First-principles data

When Mn at the Σ9 (221)[1-10] symmetric tilt grain boundary in fcc Rh (substituting for Rh, 2.31 solute atoms per nm²) is calculated with PBEsol + Landauer transport (remark: the same calculation in r2SCAN missed its lab check on pure metals' clean boundaries; what a magnetic solute adds depends strongly on the functional; may not be converged), the spin-up areal resistance is 0.863 fΩ m² and the specific resistance for spin-down electrons is 1.04 fΩ m².
When the Mg–Ta complex (Mg_Hf–Ta_Hf) in baddeleyite-type HfO2 (charge -2, spin 1/2, about C1 symmetry, nucleus: Hf with 7 O at 2.05 to 2.24 Å, 3.43 Å from the atom with the most spin) is calculated with hybrid DFT (HSE06) (remark: hardly checked against measurements for such a metal; the isotropic part lacks core polarization), the Hf-177 isotropic HFCC is 20.1 MHz and the dipolar ¹⁷⁷Hf hyperfine coupling constant T (A∥ = a_iso + 2T) is -0.34 MHz.
We ran rev-vdW-DF2 on r2SCAN+rVV10 geometries on the reaction Si-N + HCl → Si-Cl + H-N of one molecule with one Si-N bond in silicon-rich hydrogenated amorphous silicon nitride (SiN:H) with 13% H (modelled as Si52N56H16) (lowest found in a search over such bonds) (remark: the same calculation in r2SCAN+rVV10 missed its lab check on reaction energies; the glass is a bond-switching model) and found that its ΔE_rxn (vs. free molecule + empty glass, negative = favourable) is -0.81 eV.
We ran ωB97M-V//ωB97X-D3(BJ) on gaseous Ru(NH2)2Cl2 and found that its triplet energy relative to the singlet state is 33.9 kJ/mol.
We ran DFT-PBEsol on the band of the O-H stretch of hydrogen-bonded OH bonded to Si (one mode per cell) at the reacting site after the step O-SiMe3* + ZrCl4 → O-ZrCl3* + SiMe3Cl (earlier: SiMe3(NMe2) binds at O-H and loses NMe2 as HNMe2) on hydroxylated α-cristobalite SiO2(101) (single silanols, 4.9 OH/nm²) (1.6 nm² supercell) (remark: such values missed their lab check in r2SCAN+rVV10; the product may have lower forms) and found that its harmonic frequency is 3432 1/cm.
When a C atom (in C12H31MoN4, which has no bond to the surface; bonded to 3 H and C; one of 6 alike) of reacted Mo(NtBu)2(NMe2)2 (turned into C12H31MoN4 (with H from the slab, with no bond to the surface)) on Ru(0001), with a full layer of H in fcc hollows (coverage 0.63 per nm²) is calculated with r2SCAN ΔSCF on r2SCAN+rVV10 geometries (remark: not checked against measurements; other products may be lower), the initial-state part of the C 1s shift (relative to C bonded to 3 H and C in gaseous Mo(NtBu)2(NMe2)2, after adding the adsorbate-free surface's work function) is 1.89 eV.
When a regular Si-Si bond with added H and OH near the interface of Si4O5N2 on Si(001) (d_int = 1.0 Å (in Si, from interface #1)) is calculated with DFT (r2SCAN) (remark: one site in one model; this method missed its lab check), the equilibrium O-H bond length, charge state 0 is 0.973 Å, the harmonic O–H stretching wavenumber in charge state 0 is 3580 1/cm, the O-H stretch wavenumber with anharmonic correction, charge 0 is 3349 1/cm, the harmonic O-D bond-stretching wavenumber, charge state q = 0 is 2606 1/cm and the anharmonic fundamental O–²H stretch wavenumber, charge state 0 is 2484 1/cm.
We ran DFT (r2SCAN) on an O atom (bonded to 1 Ga and 2 Zn; 4.00 Å from the defect) at an O vacancy holding two H (charge 0; as two H on metals; the missing O was bonded to 1 Ga and 2 Zn; nearest metals Ga at 1.9 Å, Zn at 1.9 Å, Zn at 2.1 Å, Zn at 3.1 Å and Ga at 3.3 Å) in a-In–Ga–Zn–O with cation ratio In:Ga:Zn = 1:1:2 (remark: not checked against measurements; a learned potential made the glass; with the core hole its sign may differ) and found that its O 1s BE shift (initial state only) vs. mean O BE of the defect-free film is -0.01 eV and its initial-state chemical shift of the O 1s XPS binding energy from the same atom's defect-free value is -0.02 eV.
We ran HISS on interstitial W in α-Al2O3 [R-3c] (net spin 1 μB at charge +1 and 0 μB at charge 0) (remark: this method missed its lab check) and found that its E(1+/0) - E_VBM is 7.06 eV and its donor ionization energy (1+/0) is 2.38 eV.
We ran DFT-PBEsol on the O–vacancy complex (O_i–V_Al) in Al3Ni [Pnma, orthorhombic] (aluminum vacancy on the 4c site) (remark: not checked against measurements; a lower pair with a displaced host atom isn't counted) and found that its ΔE_f relative to the most stable O site (Al-rich limit set by E_f = 0 for a native defect) is 2.53 eV, its ΔE_f relative to the most stable O site (Ni-rich limit set by E_f = 0 for a native defect) is 1.13 eV and its ΔE_f relative to the most stable O site (midpoint chemical potentials) is 1.43 eV.
We ran PBEsol ΔSCF on r2SCAN+rVV10 geometries on an O atom (in H2O; bonded to 2 H, and to Ga of the surface; donating an H bond to O) of reacted H2O2 (split into H2O (on Ga) and O (on As and Ga)) on pristine GaAs(110) (coverage 0.74 × 10¹⁴ cm⁻²) (remark: its lab check passed, but had no case like this; other products may be lower) and found that its E_B(O 1s) (adsorbate-free surface E_vac = 0, calibrated to one experimental line) is 538.41 eV.
When the second transition state of Si-Si bond rupture in Si(OH)3-SiH(SiH3)2, modelling silicon, by HF2⁻(aq) (3 further explicit waters, etchant at 1 mol/L, associative path; at this point: Si-Si breaks) is calculated with ωB97M-V/SMD//B3LYP-D4, the bond order (Wiberg) of the Si–Si linkage to the departing fragment is 0.32, the IAO atomic charge at the Si centre is 1.86 e and the IAO partial charge of the leaving silicon atom is -0.39 e.
We ran TASK on N on Si's site with added H near the interface of nitrided SiO2 on Si(001) (2.6 Å into the Si from interface 1) (remark: one site in one model; one charge is only metastable; the passivant doesn't stay bonded at the defect; includes a wider rearrangement of the stack; the same calculation in HSE06 missed its lab check) and found that its energy of the +2/+1 charge transition level above the valence-band maximum of silicon is -0.30 eV.
When GaAs (F-43m) with Ca on 1.56% of the Ga sites (3.4×10²⁰ cm⁻³) (periodic array of neutral dopants, at the undoped r2SCAN lattice, no spin-orbit coupling) is calculated with TASK on r2SCAN geometries (remark: not checked against measurements), the band velocity at the Fermi surface normalized to the undoped band's (corrected for the dopant array's band folding) is 0.73, the unfolded-band spectral weight at k_F is 72 %, the fraction of the band's weight on calcium at the Fermi surface is 3.1 % and the contribution of the replaced host atom to the band at the Fermi surface before doping is 0.4 %.
We ran ωB97M-V/SMD//B3LYP-D4 with 12 explicit outer waters on aqueous-phase [Ge(C2H3O2)2(OH)3]− (trigonal bipyramidal, singlet, ligand bound by 2 carboxyl O; ligand, in any protonation state: acetate) and found that its summed IAO partial charge of the outer waters is -0.25 e.
We ran DFT (r2SCAN) on a Zn atom (bonded to 4 O; 3.85 Å from the defect) at interstitial H (charge -1; as H on metal; nearest metals In at 1.8 Å, In at 2.2 Å, Zn at 2.4 Å, Ga at 3.1 Å and Ga at 3.3 Å) in a-InGaZnO4 (remark: such values missed their lab check; a learned potential made the glass; usually not the lowest form at this charge; includes a lasting rearrangement of the glass; the sign means little, as η is near 1) and found that its ⁶⁷Zn NQCC (C_Q) is -16.7 MHz and its asymmetry parameter of the nuclear quadrupole interaction is 0.93.